First-principles data

Formula; Symmetry; System; Method; Result
La2MnSb4; P-4m2; +5.4% [100]/[001] shear strain; DFT-PBEsol; "average nearest-neighbor distance ⟨d_NN⟩ 2.887 Å; shortest bond length from Sb to its first coordination sphere 2.558 Å; first-shell Sb bond distance (max.) 3.435 Å"
ScAlN2; P-3m1; +3.6% shear strain between [1-100] and [0001]; DFT-PBEsol; "average nearest-neighbor distance ⟨d_NN⟩ 2.106 Å; shortest bond length from Sc to its first coordination sphere 2.167 Å; first-shell Sc bond distance (max.) 2.221 Å"
Hg5Te3S2; I4/mmm; same cell size and shape as In5Te3S2; DFT-PBEsol; "average nearest-neighbor distance ⟨d_NN⟩ 2.801 Å; mean radius of the first coordination shell around the mercury site 2.920 Å"
AgZr2; I4/mmm; on the lattice of CuZr2; DFT-PBE; "average nearest-neighbor distance ⟨d_NN⟩ 2.913 Å; ⟨d⟩ from the Ag site to its 12 NNs 3.018 Å"
Li2TaNbO6; R3; +2.25% biaxial strain in (10-10), no Poisson relaxation; DFT-PBEsol; "average nearest-neighbor distance ⟨d_NN⟩ 1.959 Å; shortest bond length from Ta to its first coordination sphere 1.912 Å; first-shell Ta bond distance (max.) 2.111 Å"
Sr2ZrHfO6; P4mm; same cell size and shape as Sr2ZrTiO6; DFT-PBEsol; "average nearest-neighbor distance ⟨d_NN⟩ 2.131 Å; ⟨d⟩ from the Hf site to its 6 NNs 2.014 Å"
Zr2HfCN2; I4/mmm; same cell size and shape as Ti2HfCN2; DFT-PBEsol; "average nearest-neighbor distance ⟨d_NN⟩ 2.146 Å; ⟨d⟩ from the Zr site to its 6 NNs 2.182 Å"
CuAl7; C2/m; -3.6% biaxial strain in (001), no Poisson relaxation; DFT-r2SCAN; "average nearest-neighbor distance ⟨d_NN⟩ 2.680 Å; shortest bond length from Al to its first coordination sphere 2.673 Å; first-shell Al bond distance (max.) 2.794 Å"